{"compound": "C_Si + F near the 4H-SiC/SiO2 interface (polar faces)", "system": "3.2 Å deep in 4H-SiC, interface 1, Si-face (0001) 4H-SiC/SiO2", "method": "HSE06", "remark": "one site in one model; its depth differs with its charge; this method missed its lab check", "Fermi level above the 4H-SiC VBM at which charge states +1 and 0 have equal formation energy [eV]": 1.78, "Fermi level above the 4H-SiC VBM at which charge states 0 and -1 have equal formation energy [eV]": 2.64}